delafossite LaCuO$_{2}$ in R-3m, rhombohedral / r²SCAN / vertical energy spacing from the valence band edge to the next band below: 0.00 eV
BaO$_6$SnTaTl in F$\bar{4}$3m / a calculation of effective masses (r2SCAN on HSE06's structure, without spin-orbit coupling) / vertical energy spacing from the valence band edge to the next band below: 1.58 eV
NaPtAsSeS in P2$_{1}$, monoclinic / r²SCAN / vertical energy spacing from the valence band edge to the next band below: 0.07 eV
NaPtAsS$_{2}$ in P2$_{1}$, monoclinic / r²SCAN / vertical energy spacing from the valence band edge to the next band below: 0.00 eV